Computed values

According to harmonic transition-state theory on RPBE//rev-vdW-DF2, Si2H6* + F* → SiH3SiH2* + HF* on Si-terminated NbSi2(10-12) has a 200 °C forward rate constant per site at unit coverages, log10(k/s⁻¹) of -0.6, a 300 °C forward rate constant per site at unit coverages, log10(k/s⁻¹) of 1.9, a 400 °C forward rate constant per site at unit coverages, log10(k/s⁻¹) of 3.7 and a lg(k_rev/s⁻¹) at 300 °C, site-normalised, unit coverages of 5.2.
At the harmonic transition-state theory on RPBE//rev-vdW-DF2 level, the reaction Rh(acac)* + O* → Rh* + CH3C(O)2CHC(CH3)O* on Rh(211) (acac: acetylacetonate) shows a 200 °C forward rate constant per site at unit coverages, log10(k/s⁻¹) of -8.5, a 300 °C forward rate constant per site at unit coverages, log10(k/s⁻¹) of -4.8, a 400 °C forward rate constant per site at unit coverages, log10(k/s⁻¹) of -2.2 and a lg(k_rev/s⁻¹) at 300 °C, site-normalised, unit coverages of 10.0.
At the harmonic transition-state theory on optB88-vdW//rev-vdW-DF2 level, the reaction Ti(Cp)* + H* → Ti* + CpH* on Si-terminated C54-TiSi2(111) (remark: the same calculation in rev-vdW-DF2 missed its lab check on barriers; only an estimate, as no saddle converged) shows a 200 °C forward rate constant per site at unit coverages, log10(k/s⁻¹) of -13.7, a 300 °C forward rate constant per site at unit coverages, log10(k/s⁻¹) of -8.9, a 400 °C forward rate constant per site at unit coverages, log10(k/s⁻¹) of -5.5 and a lg(k_rev/s⁻¹) at 300 °C, site-normalised, unit coverages of 10.9.
According to harmonic transition-state theory on RPBE//rev-vdW-DF2, the reaction CHCHCHCH(CH)O* → CHCHCHCH(C)O* + H* on Mo(111) has a decadic logarithm of the forward rate coefficient in s⁻¹ at 200 °C of 11.3, a decadic logarithm of the forward rate coefficient in s⁻¹ at 300 °C of 11.6, a decadic logarithm of the forward rate coefficient in s⁻¹ at 400 °C of 11.9 and a lg(k_rev/s⁻¹) at 300 °C, site-normalised, unit coverages of 4.8.
At the harmonic transition-state theory on RPBE//rev-vdW-DF2 level, the reaction SiHF3* → SiHF2* + F* on Ni/Si-terminated NiSi(111) shows a decadic logarithm of the forward rate coefficient in s⁻¹ at 200 °C of 0.6, a decadic logarithm of the forward rate coefficient in s⁻¹ at 300 °C of 2.5, a decadic logarithm of the forward rate coefficient in s⁻¹ at 400 °C of 3.9, a lg(k_rev/s⁻¹) at 300 °C, site-normalised, unit coverages of -3.6 and a log10 of the fraction of gas-phase collisions with the surface that lead to reaction at 300 °C of -13.7.
At the harmonic transition-state theory on RPBE//rev-vdW-DF2 level, the reaction Rh(C2H5)(PF3)2* + H* → Rh(PF3)2* + C2H6* on Al/Rh-terminated RhAl(110) shows a 200 °C forward rate constant per site at unit coverages, log10(k/s⁻¹) of 9.2, a 300 °C forward rate constant per site at unit coverages, log10(k/s⁻¹) of 9.9, a 400 °C forward rate constant per site at unit coverages, log10(k/s⁻¹) of 10.3 and a lg(k_rev/s⁻¹) at 300 °C, site-normalised, unit coverages of -1.0.
According to harmonic transition-state theory on r2SCAN+rVV10//rev-vdW-DF2, the decomposition of surface-bound CHCH(O)CHC to surface-bound CCHCH(C)O and hydrogen adatom on Ru(0001) (remark: the same calculation in rev-vdW-DF2 missed its lab check on barriers) has a decadic logarithm of the forward rate coefficient in s⁻¹ at 200 °C of 10.4, a decadic logarithm of the forward rate coefficient in s⁻¹ at 300 °C of 10.9, a decadic logarithm of the forward rate coefficient in s⁻¹ at 400 °C of 11.3 and a lg(k_rev/s⁻¹) at 300 °C, site-normalised, unit coverages of 7.1.
According to harmonic transition-state theory on optB88-vdW//rev-vdW-DF2, the reaction Cu(acac)* → Cu(CH3C(O)CHC(CH2)O)* + H* on Al-terminated θ-CuAl2(001) (acac: acetylacetonate) (remark: the same calculation in rev-vdW-DF2 missed its lab check on barriers; the surface itself rearranges) has a decadic logarithm of the forward rate coefficient in s⁻¹ at 200 °C of -0.9, a decadic logarithm of the forward rate coefficient in s⁻¹ at 300 °C of 1.6, a decadic logarithm of the forward rate coefficient in s⁻¹ at 400 °C of 3.5 and a lg(k_rev/s⁻¹) at 300 °C, site-normalised, unit coverages of 4.8.
According to harmonic transition-state theory on RPBE//rev-vdW-DF2, the reaction Ti(N(CH3)2)2Cl2* + AlCl3* → Ti(N(CH3)2)2Cl* + AlCl4* on Al-terminated γ-TiAl(110) (remark: further bonds break past the saddle) has a 200 °C forward rate constant per site at unit coverages, log10(k/s⁻¹) of -0.4, a 300 °C forward rate constant per site at unit coverages, log10(k/s⁻¹) of 1.8, a 400 °C forward rate constant per site at unit coverages, log10(k/s⁻¹) of 3.4 and a lg(k_rev/s⁻¹) at 300 °C, site-normalised, unit coverages of 3.4.
At the harmonic transition-state theory on optB88-vdW//rev-vdW-DF2 level, the reaction TaH2(Cp)* → TaH(Cp)* + H* on Si-terminated TaSi2(10-12) (remark: the same calculation in rev-vdW-DF2 missed its lab check on barriers; the surface itself rearranges) shows a decadic logarithm of the forward rate coefficient in s⁻¹ at 200 °C of 10.5, a decadic logarithm of the forward rate coefficient in s⁻¹ at 300 °C of 11.0 and a decadic logarithm of the forward rate coefficient in s⁻¹ at 400 °C of 11.3.
At the harmonic transition-state theory on r2SCAN+rVV10//rev-vdW-DF2 level, the *NH3 + *I → *NH2 + *HI step over N-terminated ε-phase TaN(10-11) (remark: the same calculation in rev-vdW-DF2 missed its lab check on barriers) shows a 200 °C forward rate constant per site at unit coverages, log10(k/s⁻¹) of -11.2, a 300 °C forward rate constant per site at unit coverages, log10(k/s⁻¹) of -7.1, a 400 °C forward rate constant per site at unit coverages, log10(k/s⁻¹) of -4.2 and a lg(k_rev/s⁻¹) at 300 °C, site-normalised, unit coverages of 4.4.
According to harmonic transition-state theory on r2SCAN+rVV10//rev-vdW-DF2, the reaction CH3CHC* → CH2CHC* + H* on Al-terminated Al3Ti(110) (remark: the same calculation in rev-vdW-DF2 missed its lab check on barriers) has a decadic logarithm of the forward rate coefficient in s⁻¹ at 200 °C of -0.4, a decadic logarithm of the forward rate coefficient in s⁻¹ at 300 °C of 2.0, a decadic logarithm of the forward rate coefficient in s⁻¹ at 400 °C of 3.7 and a lg(k_rev/s⁻¹) at 300 °C, site-normalised, unit coverages of 4.3.
According to harmonic transition-state theory on optB88-vdW//rev-vdW-DF2, the reaction Ir(CH2CHCH2)* + O* → Ir(CH2CCH2)* + OH* on the Ir(211) surface (remark: the same calculation in rev-vdW-DF2 missed its lab check on barriers) has a 200 °C forward rate constant per site at unit coverages, log10(k/s⁻¹) of -4.6, a 300 °C forward rate constant per site at unit coverages, log10(k/s⁻¹) of -1.6, a 400 °C forward rate constant per site at unit coverages, log10(k/s⁻¹) of 0.6 and a lg(k_rev/s⁻¹) at 300 °C, site-normalised, unit coverages of -0.4.
According to harmonic transition-state theory on rev-vdW-DF2, the reaction RhI* → Rh* + I* on Si-terminated MnP-type RhSi(011) (axes b < a < c) (remark: this method missed its lab check on barriers) has a decadic logarithm of the forward rate coefficient in s⁻¹ at 200 °C of 6.6, a decadic logarithm of the forward rate coefficient in s⁻¹ at 300 °C of 7.6, a decadic logarithm of the forward rate coefficient in s⁻¹ at 400 °C of 8.3 and a lg(k_rev/s⁻¹) at 300 °C, site-normalised, unit coverages of 12.6.
At the harmonic transition-state theory on rev-vdW-DF2 level, the reaction cyclo[CCHCHCHCH]* → CHCHCHCCH* on Hf/N-terminated HfN(100) (remark: this method missed its lab check on barriers; the program warned about an electronic state) shows a decadic logarithm of the forward rate coefficient in s⁻¹ at 200 °C of -6.5, a decadic logarithm of the forward rate coefficient in s⁻¹ at 300 °C of -3.1, a decadic logarithm of the forward rate coefficient in s⁻¹ at 400 °C of -0.7 and a log₁₀ of the backward rate constant k_b (s⁻¹) at 300 °C of 5.9.
According to harmonic transition-state theory on optB88-vdW//rev-vdW-DF2, the elementary step CHNH* + * → CH* + NH* on Al-terminated Al3Ta(110) (remark: the same calculation in rev-vdW-DF2 missed its lab check on barriers) has a decadic logarithm of the forward rate coefficient in s⁻¹ at 200 °C of 5.0, a decadic logarithm of the forward rate coefficient in s⁻¹ at 300 °C of 6.4, a decadic logarithm of the forward rate coefficient in s⁻¹ at 400 °C of 7.3 and a lg(k_rev/s⁻¹) at 300 °C, site-normalised, unit coverages of -2.5.
At the harmonic transition-state theory on rev-vdW-DF2 level, Co(CH3C(O)CHC(CH2)O)* → Co* + CH3C(O)CHC(CH2)O* on Co/Si-terminated CoSi(100) (remark: this method missed its lab check on barriers; DFT didn't follow the whole path) shows a decadic logarithm of the forward rate coefficient in s⁻¹ at 200 °C of 0.2, a decadic logarithm of the forward rate coefficient in s⁻¹ at 300 °C of 2.5, a decadic logarithm of the forward rate coefficient in s⁻¹ at 400 °C of 4.1 and a lg(k_rev/s⁻¹) at 300 °C, site-normalised, unit coverages of 5.9.
At the harmonic transition-state theory on optB88-vdW//rev-vdW-DF2 level, CH3C(CH)CH_ads → CH3C(C)CH_ads + H_ads on silicon-terminated Mo3Si(110) (remark: the same calculation in rev-vdW-DF2 missed its lab check on barriers) shows a decadic logarithm of the forward rate coefficient in s⁻¹ at 200 °C of 5.2, a decadic logarithm of the forward rate coefficient in s⁻¹ at 300 °C of 6.5, a decadic logarithm of the forward rate coefficient in s⁻¹ at 400 °C of 7.4 and a lg(k_rev/s⁻¹) at 300 °C, site-normalised, unit coverages of 9.8.
At the harmonic transition-state theory on r2SCAN+rVV10//rev-vdW-DF2 level, the reaction of Co(tmeda)Cl2* with Al(CH3)3* to form Co(tmeda)Cl* and Al(CH3)3Cl* on Al/Co-terminated CoAl(110) (tmeda: tetramethylethylenediamine) (remark: the same calculation in rev-vdW-DF2 missed its lab check on barriers; the energy of spin polarization is rev-vdW-DF2's; the program warned about an electronic state; may be too high, as its change with spin is borrowed; only an estimate, as no saddle converged; the slab's lower magnetic state isn't used; further bonds break past the saddle) shows a 200 °C forward rate constant per site at unit coverages, log10(k/s⁻¹) of -4.5, a 300 °C forward rate constant per site at unit coverages, log10(k/s⁻¹) of -1.6, a 400 °C forward rate constant per site at unit coverages, log10(k/s⁻¹) of 0.5 and a lg(k_rev/s⁻¹) at 300 °C, site-normalised, unit coverages of -4.5.
According to harmonic transition-state theory on optB88-vdW//rev-vdW-DF2, the reaction SiN(CH3)2* + H* → HN(CH3)2* + Si* on Si-terminated hexagonal MoSi2(10-11) (remark: the same calculation in rev-vdW-DF2 missed its lab check on barriers; the saddle is only one stage's, and another may be higher; DFT didn't follow the whole path) has a 200 °C forward rate constant per site at unit coverages, log10(k/s⁻¹) of -1.8, a 300 °C forward rate constant per site at unit coverages, log10(k/s⁻¹) of 0.8, a 400 °C forward rate constant per site at unit coverages, log10(k/s⁻¹) of 2.7 and a lg(k_rev/s⁻¹) at 300 °C, site-normalised, unit coverages of 5.2.
According to harmonic transition-state theory on r2SCAN+rVV10//rev-vdW-DF2, the reaction AlCpI2* → AlCpI* + I* on Al/Ir-terminated IrAl(110) (remark: the same calculation in rev-vdW-DF2 missed its lab check on barriers; no saddle was found on the path) has a decadic logarithm of the forward rate coefficient in s⁻¹ at 200 °C of 10.1, a decadic logarithm of the forward rate coefficient in s⁻¹ at 300 °C of 10.8, a decadic logarithm of the forward rate coefficient in s⁻¹ at 400 °C of 11.2, a lg(k_rev/s⁻¹) at 300 °C, site-normalised, unit coverages of 6.0 and a log10 of the fraction of gas-phase collisions with the surface that lead to reaction at 300 °C of 0.0.
According to harmonic transition-state theory on optB88-vdW//rev-vdW-DF2, the decomposition of surface-bound WOCl2 to surface-bound WOCl and chlorine adatom on W(110) (remark: the same calculation in rev-vdW-DF2 missed its lab check on barriers) has a decadic logarithm of the forward rate coefficient in s⁻¹ at 200 °C of 10.2, a decadic logarithm of the forward rate coefficient in s⁻¹ at 300 °C of 10.6, a decadic logarithm of the forward rate coefficient in s⁻¹ at 400 °C of 10.9 and a lg(k_rev/s⁻¹) at 300 °C, site-normalised, unit coverages of 3.6.
At the harmonic transition-state theory on rev-vdW-DF2 level, the reaction cyclo[C(CCH2)CCHCHCH]* → cyclo[CCCHCHCH]* + CH2C* on Ru/Si-terminated CsCl-type RuSi(110) (remark: this method missed its lab check on barriers) shows a decadic logarithm of the forward rate coefficient in s⁻¹ at 200 °C of -3.7, a decadic logarithm of the forward rate coefficient in s⁻¹ at 300 °C of -0.7, a decadic logarithm of the forward rate coefficient in s⁻¹ at 400 °C of 1.4 and a lg(k_rev/s⁻¹) at 300 °C, site-normalised, unit coverages of 6.9.
At the harmonic transition-state theory on rev-vdW-DF2 level, the reaction AlH(MeCp)* → AlH* + (MeCp)* on Al/Sc-terminated Al3Sc(111) (remark: this method missed its lab check on barriers) shows a decadic logarithm of the forward rate coefficient in s⁻¹ at 200 °C of 6.9, a decadic logarithm of the forward rate coefficient in s⁻¹ at 300 °C of 8.0, a decadic logarithm of the forward rate coefficient in s⁻¹ at 400 °C of 8.8 and a lg(k_rev/s⁻¹) at 300 °C, site-normalised, unit coverages of 5.2.
According to harmonic transition-state theory on rev-vdW-DF2, Ti(CH3)Cl3* + H* -> TiCl3* + CH4* on N/Ti-terminated TiN (100) (remark: this method missed its lab check on barriers) has a 200 °C forward rate constant per site at unit coverages, log10(k/s⁻¹) of 8.0, a 300 °C forward rate constant per site at unit coverages, log10(k/s⁻¹) of 8.9, a 400 °C forward rate constant per site at unit coverages, log10(k/s⁻¹) of 9.5 and a lg(k_rev/s⁻¹) at 300 °C, site-normalised, unit coverages of 6.8.
According to harmonic transition-state theory on RPBE//rev-vdW-DF2, CH2OH* → CHOH* + H* on Si/Ti-terminated Ti5Si3(0001) (remark: its magnetic state may differ from rev-vdW-DF2's; the program warned about an electronic state; the barrier may be too low, as DFT didn't follow the whole path) has a decadic logarithm of the forward rate coefficient in s⁻¹ at 200 °C of 2.7, a decadic logarithm of the forward rate coefficient in s⁻¹ at 300 °C of 4.5, a decadic logarithm of the forward rate coefficient in s⁻¹ at 400 °C of 5.9 and a lg(k_rev/s⁻¹) at 300 °C, site-normalised, unit coverages of -1.7.
At the harmonic transition-state theory on optB88-vdW//rev-vdW-DF2 level, the reaction Ni(CH3N(CH3)CH2CHN(CH3)CH3)Cl2* → NiCl2* + CH3N(CH3)CH2CHN(CH3)CH3* on Ni-terminated δ-Ni2Si(100) (axes b < a < c) (remark: the same calculation in rev-vdW-DF2 missed its lab check on barriers; the barrier may be far too high, as the path may not begin at the reactant's lowest pose) shows a decadic logarithm of the forward rate coefficient in s⁻¹ at 200 °C of 7.2, a decadic logarithm of the forward rate coefficient in s⁻¹ at 300 °C of 8.1, a decadic logarithm of the forward rate coefficient in s⁻¹ at 400 °C of 8.7 and a lg(k_rev/s⁻¹) at 300 °C, site-normalised, unit coverages of 4.9.
According to harmonic transition-state theory on rev-vdW-DF2, AlHI* → AlI* + H* on Al/Ni-terminated NiAl(110) (remark: this method missed its lab check on barriers) has a decadic logarithm of the forward rate coefficient in s⁻¹ at 200 °C of 12.7, a decadic logarithm of the forward rate coefficient in s⁻¹ at 300 °C of 12.8, a decadic logarithm of the forward rate coefficient in s⁻¹ at 400 °C of 12.9 and a lg(k_rev/s⁻¹) at 300 °C, site-normalised, unit coverages of 11.3.
According to harmonic transition-state theory on rev-vdW-DF2, the reaction Mo(HCl)(NH)Cl2* → Mo(NH)Cl2* + HCl* on Mo/N-terminated β-Mo2N(001) (remark: this method missed its lab check on barriers) has a decadic logarithm of the forward rate coefficient in s⁻¹ at 200 °C of 11.1, a decadic logarithm of the forward rate coefficient in s⁻¹ at 300 °C of 11.5, a decadic logarithm of the forward rate coefficient in s⁻¹ at 400 °C of 11.9 and a lg(k_rev/s⁻¹) at 300 °C, site-normalised, unit coverages of 9.1.
At the harmonic transition-state theory on r2SCAN+rVV10//rev-vdW-DF2 level, the decomposition of surface-bound CH3C(CH)CH3 to surface-bound CH3C(C)CH3 and hydrogen adatom on Ni(111) (remark: the same calculation in rev-vdW-DF2 missed its lab check on barriers) shows a decadic logarithm of the forward rate coefficient in s⁻¹ at 200 °C of 10.7, a decadic logarithm of the forward rate coefficient in s⁻¹ at 300 °C of 11.2, a decadic logarithm of the forward rate coefficient in s⁻¹ at 400 °C of 11.6 and a lg(k_rev/s⁻¹) at 300 °C, site-normalised, unit coverages of 7.4.
According to harmonic transition-state theory on r2SCAN+rVV10//rev-vdW-DF2, the elementary step *HCHO → *CH2 + *O over Sc/Si-terminated ScSi(010) (lattice parameters ordered c < a < b) (remark: the same calculation in rev-vdW-DF2 missed its lab check on barriers) has a decadic logarithm of the forward rate coefficient in s⁻¹ at 200 °C of -0.2, a decadic logarithm of the forward rate coefficient in s⁻¹ at 300 °C of 2.2, a decadic logarithm of the forward rate coefficient in s⁻¹ at 400 °C of 3.8 and a log10 of the fraction of gas-phase collisions with the surface that lead to reaction at 300 °C of 0.0.
At the harmonic transition-state theory on optB88-vdW//rev-vdW-DF2 level, the reaction H2O* → OH* + H* on Si-terminated IrSi(011) (axes b < a < c) (remark: the same calculation in rev-vdW-DF2 missed its lab check on barriers) shows a decadic logarithm of the forward rate coefficient in s⁻¹ at 200 °C of 11.1, a decadic logarithm of the forward rate coefficient in s⁻¹ at 300 °C of 11.3, a decadic logarithm of the forward rate coefficient in s⁻¹ at 400 °C of 11.5, a lg(k_rev/s⁻¹) at 300 °C, site-normalised, unit coverages of 2.7 and a log10 of the fraction of gas-phase collisions with the surface that lead to reaction at 300 °C of 0.0.